Task: estimate the HSE06 result for trigonal HfCo3Al2 [P-3m1, #164].
Answer: electronic DOS in a window of about ±0.4 eV centered on the Fermi energy 0.375 states/eV per atom, DOS spin polarization near EF -3.26 % and maximum spin magnetic moment on a single atom 1.144 μ_B

Task: estimate the PBEsol result for the neutral Kr_{i} defect in tetragonal Ti2Ta2GeSi [P4mm, #99] (24-atom cell).
Answer: electronic DOS in a window of about ±0.4 eV centered on the Fermi energy 0.568 states/eV per atom

Q: What does r2SCAN give for the neutral Al_{Co} defect in trigonal Zr3Co2PdAl3 [P31m, #157] (27-atom cell)?
A: The electronic DOS in a window of about ±0.4 eV centered on the Fermi energy is 0.458 states/eV per atom.

Q: What does HSE06 give for monoclinic Ca2Pd2Cu [C2/m, #12]?
A: The electronic DOS in a window of about ±0.4 eV centered on the Fermi energy is 0.278 states/eV per atom.

Task: estimate the r2SCAN+D3(BJ) result for the neutral V_{S} defect (site 7 of 8) in rhombohedral NbWS4 [R3m, #160] (36-atom cell).
Answer: electronic DOS in a window of about ±0.4 eV centered on the Fermi energy 0.380 states/eV per atom

Task: estimate the LDA result for the Rh_{Nb} defect in cubic Laves phase NbCo2 (1 in 8).
Answer: electronic DOS in a window of about ±0.4 eV centered on the Fermi energy 1.645 states/eV per atom, DOS spin polarization near EF -2.93 %, net magnetic moment of the simulation cell (spin only) 1.809 μ_B and maximum spin magnetic moment on a single atom 0.130 μ_B

Q: What does r2SCAN give for a neutral Ba vacancy in BaPd2Bi3 [R-3m] (24-atom cell)?
A: The electronic DOS in a window of about ±0.4 eV centered on the Fermi energy is 0.441 states/eV per atom.

Q: What does HSE06 give for the Lu_{Mo} defect in α-molybdenum diboride (5.56% Lu)?
A: The electronic DOS in a window of about ±0.4 eV centered on the Fermi energy is 0.378 states/eV per atom.

Q: What does r2SCAN give for the Rh_{Mo} defect in body-centered cubic molybdenum (1 in 32)?
A: The electronic DOS in a window of about ±0.4 eV centered on the Fermi energy is 0.673 states/eV per atom.

Task: estimate the optPBE-vdW result for the neutral V_{Ru} defect in hexagonal Sr2RuGa3 [P63/mmc, #194] (36-atom cell).
Answer: electronic DOS in a window of about ±0.4 eV centered on the Fermi energy 0.634 states/eV per atom

Task: estimate the rMS-RPBEl result for the Sn_{V} defect in hexagonal trivanadium tetrasulfide [P63/m, #176] (1 in 12).
Answer: electronic DOS in a window of about ±0.4 eV centered on the Fermi energy 0.482 states/eV per atom

Q: What does LDA give for tetragonal Ag2CuGa2 [I4mm, #107]?
A: The electronic DOS in a window of about ±0.4 eV centered on the Fermi energy is 0.308 states/eV per atom.

Q: What does rVV10 give for the neutral V_{Al} defect (12-fold site) in tetragonal TiRhAl5 [P4/mmm, #123] (28-atom cell)?
A: The electronic DOS in a window of about ±0.4 eV centered on the Fermi energy is 0.394 states/eV per atom.

Task: estimate the PBEsol result for the neutral Vac_{Co} defect in tetragonal VCo2Pt [P4/mmm, #123] (32-atom cell).
Answer: electronic DOS in a window of about ±0.4 eV centered on the Fermi energy 0.939 states/eV per atom, DOS spin polarization near EF -22.67 %, net magnetic moment of the simulation cell (spin only) 5.004 μ_B and maximum spin magnetic moment on a single atom 0.709 μ_B

Q: What does r2SCAN+SOC give for a neutral Ti interstitial in Ti10Ga3As3 [P-62m] (48-atom cell)?
A: The electronic DOS in a window of about ±0.4 eV centered on the Fermi energy is 0.705 states/eV per atom.

Q: What does rev-vdW-DF2 give for monoclinic Nb2Mo2S7Se [Pm, #6]?
A: The electronic DOS in a window of about ±0.4 eV centered on the Fermi energy is 0.531 states/eV per atom.